First-principles data

HfVSn₂S₈ in P3m1, under biaxial strain of +1% in the (0001) plane, other dimensions fixed by LDA (remark: doubtful: the smearing may have much effect on the result) => magnetization M 0.09 Bohr magnetons per atom
CoPt₂ in Immm, parallel spin alignment by PBEsol+SOC => DOS near EF (about ±0.4 eV) 1.213 states/eV per atom, largest local magnetic moment (spin contribution) 1.866 Bohr magnetons, maximum absolute m_orb over all atomic sites 0.066 Bohr magnetons
ZrVCu₂Ga₄ in P4mm, ε_[100] = +3%, uniaxial by PBEsol => calculated VBM–CBM gap 0.00 eV
K₇In₅Sb₄O₁₆ in P2 by HSE06 => calculated direct band gap 1.170 eV
Ba2AgAuIn in Imm2 by LDA => DOS near EF (about ±0.4 eV) 0.613 states/eV per atom
Ti2CrIr2CuGa2 in P-4m2, +1.5% uniaxial strain along [100], other dimensions held by r2SCAN => magnetization M 0.23 Bohr magnetons per atom
Na₂IrF₆ in P-31m, under an applied pressure of 2.5 GPa by HSE06 => magnetization M 0.11 Bohr magnetons per atom
HfPtSSe₃ in Pm by LDA => calculated direct band gap 0.503 eV